First-principles data

4H-SiC (space group P6_3mc, #186), boron atom occupying a silicon lattice site complexed with an interstitial oxygen atom, 4H polytype, charge -1, Cs symmetry, atom: the defect's O, with 1 C and 1 B as neighbours | r2SCAN meta-GGA | on-site force constant along the stiffest axis (all other atoms fixed) 57.4 eV/Å² | intermediate principal value of the onsite force-constant tensor Φii (all other atoms clamped) 18.0 eV/Å² | minimum principal value of the onsite force-constant tensor Φii (all other atoms clamped) 2.50 eV/Å²
C (space group Fd-3m, #227), substitutional germanium dopant complexed with the carbon self-interstitial, charge -2, Cs symmetry, atom: the defect's C, with 3 C as neighbours | r2SCAN meta-GGA (remark: the defect has a further local mode, which wasn't calculated) | on-site force constant along the stiffest axis (all other atoms fixed) 102.8 eV/Å² | intermediate principal value of the onsite force-constant tensor Φii (all other atoms clamped) 79.7 eV/Å² | minimum principal value of the onsite force-constant tensor Φii (all other atoms clamped) 7.77 eV/Å²
InGaZnO4 (space group P2/m), Al on Ga's site next to interstitial O, Ga and Zn ordered in rows, charge -2, C1 symmetry, atom: the defect's O, with 1 Ga and 2 Zn as neighbours | r2SCAN meta-GGA (remark: the structure may be metastable in r2SCAN) | on-site force constant along the stiffest axis (all other atoms fixed) 21.2 eV/Å² | intermediate principal value of the onsite force-constant tensor Φii (all other atoms clamped) 12.4 eV/Å² | minimum principal value of the onsite force-constant tensor Φii (all other atoms clamped) 10.3 eV/Å²
wurtzite AlN (space group P6_3mc, #186), boron atom occupying an aluminum lattice site complexed with the nitrogen self-interstitial, charge +2, Cs symmetry, atom: the defect's B, with 3 N as neighbours | r2SCAN meta-GGA | on-site force constant along the stiffest axis (all other atoms fixed) 42.4 eV/Å² | intermediate principal value of the onsite force-constant tensor Φii (all other atoms clamped) 36.5 eV/Å² | minimum principal value of the onsite force-constant tensor Φii (all other atoms clamped) 16.7 eV/Å²
2H-WS2, carbon atom occupying a sulfur lattice site complexed with a missing tungsten atom, 2H polytype, at the measured lattice, charge -2, C1 symmetry, atom: the defect's C, with 2 S and 2 W as neighbours | r2SCAN meta-GGA | on-site force constant along the stiffest axis (all other atoms fixed) 24.7 eV/Å² | intermediate principal value of the onsite force-constant tensor Φii (all other atoms clamped) 20.6 eV/Å² | minimum principal value of the onsite force-constant tensor Φii (all other atoms clamped) 11.5 eV/Å²
rhombohedral AlLaO3, silicon atom occupying an aluminum lattice site complexed with an interstitial hydrogen atom, charge 0, C1 symmetry, atom: the defect's Si, with 6 O as neighbours | r2SCAN meta-GGA (remark: may depend on the cell's size and k-points) | on-site force constant along the stiffest axis (all other atoms fixed) 33.1 eV/Å² | intermediate principal value of the onsite force-constant tensor Φii (all other atoms clamped) 22.0 eV/Å² | minimum principal value of the onsite force-constant tensor Φii (all other atoms clamped) 21.4 eV/Å²
m-ZrO2, interstitial fluorine atom, charge -1, C1 symmetry, atom: the defect's F, with 3 Zr and 6 O as neighbours | r2SCAN meta-GGA | on-site force constant along the stiffest axis (all other atoms fixed) 13.9 eV/Å² | intermediate principal value of the onsite force-constant tensor Φii (all other atoms clamped) 10.4 eV/Å² | minimum principal value of the onsite force-constant tensor Φii (all other atoms clamped) 3.93 eV/Å²
zinc-blende GaP (space group F-43m, #216), cadmium atom occupying a gallium lattice site complexed with an oxygen atom occupying a phosphorus lattice site, charge -2, Cs symmetry, atom: the defect's O, with 2 Ga and 1 Cd as neighbours | r2SCAN meta-GGA | on-site force constant along the stiffest axis (all other atoms fixed) 22.5 eV/Å² | intermediate principal value of the onsite force-constant tensor Φii (all other atoms clamped) 7.06 eV/Å² | minimum principal value of the onsite force-constant tensor Φii (all other atoms clamped) 1.48 eV/Å²
cubic Y2O3 (space group Ia-3), Hf on Y's site next to N on O's site, charge 0, C1 symmetry, atom: the defect's N, with 1 Hf, 3 Y and 2 O as neighbours | r2SCAN meta-GGA | on-site force constant along the stiffest axis (all other atoms fixed) 21.8 eV/Å² | intermediate principal value of the onsite force-constant tensor Φii (all other atoms clamped) 12.2 eV/Å² | minimum principal value of the onsite force-constant tensor Φii (all other atoms clamped) 10.1 eV/Å²
wurtzite GaN, beryllium atom occupying a gallium lattice site complexed with a scandium atom occupying a gallium lattice site, charge 0, Cs symmetry, atom: the defect's Be, with 3 N as neighbours | r2SCAN meta-GGA | on-site force constant along the stiffest axis (all other atoms fixed) 15.9 eV/Å² | intermediate principal value of the onsite force-constant tensor Φii (all other atoms clamped) 15.0 eV/Å² | minimum principal value of the onsite force-constant tensor Φii (all other atoms clamped) 7.19 eV/Å²
A-type La2O3, silicon atom occupying a lanthanum lattice site complexed with an interstitial hydrogen atom, charge -2, C1 symmetry, atom: the defect's Si, with 3 O and 1 La as neighbours | r2SCAN meta-GGA (remark: the structure may be metastable in r2SCAN) | on-site force constant along the stiffest axis (all other atoms fixed) 25.1 eV/Å² | intermediate principal value of the onsite force-constant tensor Φii (all other atoms clamped) 22.6 eV/Å² | minimum principal value of the onsite force-constant tensor Φii (all other atoms clamped) 13.3 eV/Å²
ordered Hf0.5Zr0.5O2 (space group Pc, #7), nitrogen atom occupying an oxygen lattice site complexed with a scandium atom occupying a hafnium lattice site, polar orthorhombic phase, Hf and Zr in alternate (001) planes, charge +2, at a 3-fold site of O, C1 symmetry, atom: the defect's N, with 2 O, 1 Sc and 1 Hf as neighbours | r2SCAN meta-GGA | on-site force constant along the stiffest axis (all other atoms fixed) 32.1 eV/Å² | intermediate principal value of the onsite force-constant tensor Φii (all other atoms clamped) 16.3 eV/Å² | minimum principal value of the onsite force-constant tensor Φii (all other atoms clamped) 15.0 eV/Å²
cubic BAs (space group F-43m, #216), arsenic-on-boron antisite complexed with an interstitial hydrogen atom, charge -1, C3v symmetry, atom: the defect's H, with 1 As as neighbours | r2SCAN meta-GGA | on-site force constant along the stiffest axis (all other atoms fixed) 12.7 eV/Å² | intermediate principal value of the onsite force-constant tensor Φii (all other atoms clamped) 3.52 eV/Å² | minimum principal value of the onsite force-constant tensor Φii (all other atoms clamped) 3.51 eV/Å² | harmonic ZPE(H) − ZPE(D) 69 meV
polar orthorhombic HfO2 (space group Pca2_1, #29), aluminum atom occupying a hafnium lattice site complexed with a nitrogen atom occupying an oxygen lattice site, charge +1, at a 3-fold site of O, C1 symmetry, atom: the defect's N, with 1 O, 1 Al and 1 Hf as neighbours | r2SCAN meta-GGA | on-site force constant along the stiffest axis (all other atoms fixed) 23.7 eV/Å² | intermediate principal value of the onsite force-constant tensor Φii (all other atoms clamped) 19.1 eV/Å² | minimum principal value of the onsite force-constant tensor Φii (all other atoms clamped) 7.94 eV/Å²
antiferrodistortive TiSrO3, aluminum atom occupying a titanium lattice site complexed with an interstitial hydrogen atom, charge 0, C1 but nearly Cs symmetry, atom: the defect's Al, with 6 O and 1 H as neighbours | r2SCAN meta-GGA (remark: the perfect host has unstable modes in r2SCAN) | on-site force constant along the stiffest axis (all other atoms fixed) 20.9 eV/Å² | intermediate principal value of the onsite force-constant tensor Φii (all other atoms clamped) 16.0 eV/Å² | minimum principal value of the onsite force-constant tensor Φii (all other atoms clamped) 14.9 eV/Å²
zinc-blende ZnSe (space group F-43m, #216), phosphorus atom occupying a selenium lattice site, charge -1, Td symmetry, atom: the defect's P, with 4 Zn as neighbours | r2SCAN meta-GGA | on-site force constant along the stiffest axis (all other atoms fixed) 12.8 eV/Å² | intermediate principal value of the onsite force-constant tensor Φii (all other atoms clamped) 12.8 eV/Å² | minimum principal value of the onsite force-constant tensor Φii (all other atoms clamped) 12.8 eV/Å²